r2SCAN+rVV10 gives C3H8ON2 (P2_12_12) a minimum hydrogen–nitrogen bond distance d_min of 1.02 Å, a minimum carbon–hydrogen bond distance d_min of 1.09 Å and a minimum carbon–oxygen bond distance d_min of 1.25 Å. DFT (r2SCAN) gives La3ScIr8 (R3m) an Ir–Ir nearest-neighbor distance of 2.64 Å, a minimum scandium–iridium bond distance d_min of 3.07 Å and a minimum lanthanum–iridium bond distance d_min of 3.09 Å. DFT (r2SCAN) predicts that Nb4GaAlC2 (P-6m2) has a minimum niobium–carbon bond distance d_min of 2.18 Å, a minimum niobium–gallium bond distance d_min of 2.83 Å and a minimum niobium–aluminum bond distance d_min of 2.87 Å. DFT (r2SCAN) predicts that V2IrB2 (Pnnm) has a B–B nearest-neighbor distance of 1.78 Å, a minimum iridium–boron bond distance d_min of 2.15 Å and a minimum vanadium–boron bond distance d_min of 2.24 Å.